DFT results

At the HSE06+D3(BJ) level, an O vacancy near the interface of amorphous HfO2 on monolayer WS2 (4.2 Å into the amorphous HfO2 from interface 1, at a site bonded to 3 Hf) (remark: one site in one model; one charge is only metastable; this method missed its lab check) shows a transition level above valence band of monolayer WS2 (+1/0) of 2.28 eV, a transition level below conduction band of monolayer WS2 (+1/0) of -0.21 eV, a transition level above valence band of amorphous HfO2 (+1/0) of 3.56 eV and a transition level below conduction band of amorphous HfO2 (+1/0) of 1.99 eV.